Simulation summary

r2SCAN run on MgNi2Cu3 in R-3m, No. 166, (0001)-oriented surface, 6.3 Å film finished: vacuum work function = 4.35 eV
HSEsol run on Mg4Pt2InAl in P-6m2, No. 187, (11-20)-oriented surface, 4.5 Å film finished: vacuum work function = 3.87 eV
LDA run on Ta2Te2Se, neutral Se vacancy in a sheet, 30-atom cell (remark: doubtful) finished: vacuum work function = 4.86 eV
PBEsol run on HfAgGe2 in P4/nmm, No. 129, (1 0 0)-oriented surface, 3.8 Å film finished: vacuum work function = 4.47 eV
HSE06 run on YPdAl in Pnma, (001) surface, 7.7 Å film finished: vacuum work function = 3.22 eV
PBEsol+SOC run on CrWCN in P3m1, No. 156, (11-20)-oriented surface, 4.2 Å film finished: vacuum work function = 4.50 eV
LDA run on Mg2Pt in I4/mcm, No. 140, (1 0 1)-oriented surface, 6.3 Å film finished: vacuum work function = 4.08 eV
r²SCAN+rVV10 run on Ir2PtNiAl4 in P4mm, No. 99, (1 1 0)-oriented surface, 8.3 Å film finished: vacuum work function = 5.05 eV
vdW-DF-C09 run on SrAg5In in I-4m2, (100) surface, 7.2 Å film finished: vacuum work function = 3.85 eV
HSE06 run on TaAu2Cu in P4/mmm, No. 123, (1 1 0)-oriented surface, 4.1 Å film finished: vacuum work function = 4.41 eV
r²SCAN+D3(BJ) run on HfTaSe2Te2 in P2/m, No. 10, two-dimensional structure, 3 layers finished: vacuum work function = 4.66 eV
PBEsol run on CaTcF6 in Fm-3m, No. 225, (1 1 0)-oriented surface, 8.8 Å film finished: vacuum work function = 4.88 eV
HSE06 run on Hf2CrN3 in Immm, (010) surface, 8.9 Å film finished: vacuum work function = 2.10 eV
HSEsol run on VMoRu in P4/nmm, No. 129, (1 0 0)-oriented surface, 7.5 Å film finished: vacuum work function = 3.85 eV
vdW-DF3-opt1 run on TaPtZn2 in P4mm, (110) surface, 6.0 Å film finished: vacuum work function = 4.72 eV
HSE06 run on Sr3Ti2O6 in I4/mmm, No. 139, (1 0 1)-oriented surface, 3.8 Å film finished: vacuum work function = 2.72 eV
PBEsol run on FeNi2, (001) surface slab, about 9 Å thick finished: vacuum work function = 4.82 eV
PBEsol run on NbCoGe in Pnma, No. 62, (0 0 1)-oriented surface, 14.2 Å film finished: vacuum work function = 4.14 eV
r²SCAN+SOC run on V3Au2 in I4/mmm, (110) surface, 6.5 Å film finished: vacuum work function = 4.71 eV
PBEsol run on WFePt2 in I4/mmm, (100) surface, 7.5 Å film finished: vacuum work function = 5.13 eV
HSE06 run on Co2ZnAl3 in P4/mmm, No. 123, (1 1 0)-oriented surface, 8.1 Å film (remark: doubtful) finished: vacuum work function = 4.56 eV
r2SCAN run on Na2TaVSe4 in P-6m2, (11-20) surface, 6.9 Å film finished: vacuum work function = 3.73 eV
PBEsol run on SrAu2Sn2 in P21/m, No. 11, (1 0 0)-oriented surface, 9.5 Å film finished: vacuum work function = 3.96 eV
r2SCAN run on BaIn2Ga in Amm2, No. 38, (0 1 0)-oriented surface, 12.6 Å film finished: vacuum work function = 3.39 eV
r2SCAN run on Pt3Au2 in R-3m, No. 166, (0001)-oriented surface, 11.6 Å film finished: vacuum work function = 5.97 eV
PBEsol+D3(BJ)-ATM run on TaPt2, (001) surface slab, about 8 Å thick ({11-20} on the underlying hexagonal axes), with Nb for the outermost Ta finished: vacuum work function = 4.17 eV
r2SCAN run on Nb2Mo3S7Se3, neutral niobium-on-selenium antisite defect (site 2 of 3) in a sheet, 30-atom cell (remark: doubtful) finished: vacuum work function = 5.90 eV
r2SCAN run on NbMo3S8, two-dimensional structure finished: vacuum work function = 6.08 eV
HSE06 run on Fe3Al2 in Fdd2, No. 43, (0 1 0)-oriented surface, 6.1 Å film (remark: doubtful: the cells may differ in a second way, such as a distortion that only some of them made, so their differences needn't come from the stated change) finished: vacuum work function = 4.46 eV
optPBE-vdW run on CaScSe2 in P4/mmm, (110) surface, 14.0 Å film finished: vacuum work function = 2.80 eV
HSE06 run on Ta2AuAl in I4/mmm, (100) surface, 3.9 Å film finished: vacuum work function = 4.12 eV
HSE06 run on SrMg4Ga2 in Cmmm, No. 65, (1 0 0)-oriented surface, 4.5 Å film (remark: doubtful) finished: vacuum work function = 3.02 eV